{"compound": "La2Pt3ZnGa4", "space_group": "P-4m2", "method": "r²SCAN", "universal anisotropic index": 0.78}
{"compound": "Sr2MgIr3Sn4", "space_group": "P-4m2", "method": "r²SCAN", "universal anisotropic index": 0.17}
{"compound": "VFe₆Si", "space_group": "P4/mmm", "method": "r²SCAN", "universal anisotropic index": 1.3}
{"compound": "Ta₂Te", "space_group": "C2/m", "method": "r²SCAN", "universal anisotropic index": 0.56}
{"compound": "Ti₈CN₂", "space_group": "C2/m", "method": "r²SCAN", "universal anisotropic index": 0.24}
{"compound": "VMnFeAl", "space_group": "F4̄3m", "method": "r²SCAN", "universal anisotropic index": 5.2}
{"compound": "TiCo₆Al", "space_group": "P4/mmm", "method": "r²SCAN", "universal anisotropic index": 3.5}
{"compound": "Ba2Mg3GaGe4", "space_group": "P-4m2", "method": "r²SCAN", "universal anisotropic index": 0.19}
{"compound": "Ba₈PdPtAg₂", "space_group": "P2/m", "method": "r²SCAN", "universal anisotropic index": 0.51}
{"compound": "Sr2NiNbO6", "space_group": "I4/m", "method": "r²SCAN+U", "universal anisotropic index": 0.50}
{"compound": "Y₄SeS₂", "space_group": "R3̄m", "method": "r²SCAN", "universal anisotropic index": 1.4}
{"compound": "TiBi", "space_group": "P6₃/mmc", "method": "r²SCAN", "universal anisotropic index": 2.6}